First-principles data

Compound, Case, Theory, Remark, log10 of the ratio of the uptake rate on W(110) to that on Si3N4 at 150 °C, log10 of the ratio of the uptake rate on W(110) to that on Si3N4 at 250 °C, log10 of the ratio of the uptake rate on W(110) to that on Si3N4 at 350 °C
bare W(110) against amorphous Si3N4 having 4.3 NH2 and 4.3 NH sites per nm², "initial uptake of tetrakis(dimethylamido)hafnium after the inhibitor 1,2,4-triazole (100 Pa; a layer with a one-molecule gap in each cell wherever it stays), precursor supplied at 10 Pa", transition-state theory on r2SCAN+rVV10 (no better than guessing on published processes), "this method missed its lab check on sticking probabilities; first steps on ideal surfaces, not a film's selectivity; one patch of a glass that a learned potential made; the slab has a lower form; this approach missed its lab check on selectivity; uptake on W(110) may be too high", 0.8, 2.3, 3.4